Calculated properties

Within PBEsol, tetragonal Nb₈V (space group I4/mmm) is found to have a min. optical phonon freq. at Γ (imag. as negative) of 111.7 1/cm. monoclinic Sr₂LuSbO₆ (space group C2/m) (using the Sr₂LuBiO₆ cell parameters) was studied in HSE06+BSE (remark: doubtful), where its E_b^exc of the direct-exciton ground state equals 0.637 eV and its RI at 589 nm (incl. excitons) equals 2.002. Within PBEsol, monoclinic Li₅BiF₈ (space group C2/m) (remark: doubtful: it relaxed to a cell whose proportions differ from the given one's by over 8%; without LO-TO splitting) is found to have a maximum zone-center phonon frequency (no LO-TO splitting) of 494 1/cm. monoclinic PbHgS₂ (space group C2/m) was studied in r2SCAN+rVV10, where its theoretical density equals 8.403 g/cc, its mean nearest-neighbour distance equals 2.783 Å, its unit-cell parameter a equals 7.126 Å, its lattice constant b equals 4.022 Å, its c-axis lattice parameter equals 6.983 Å and its lattice parameter β (conventional cell) equals 111.3 degrees. Within SevenNet-0 (machine-learned potential), monoclinic Ba₅SrO₂S₄ (space group C2/m) is found to have a polycrystalline transverse sound velocity of 2.003 km s⁻¹ and a θ_D from elastic constants of 218.8 K. cubic ScPdCoGa (space group F4̄3m) was studied in LAK (remark: not the ground state), where its cell volume per atom equals 16 Å³ per atom. Within r2SCAN, NiAu4Cd (space group P4/mmm) is found to have a min. optical phonon freq. at Γ (imag. as negative) of 49.44 1/cm. Within LDA+U+SOC, orthorhombic PrNiB₂ (space group Amm2) (using the PrNiC₂ cell parameters) is found to have a magnetization M of 0.5 μ_B/atom.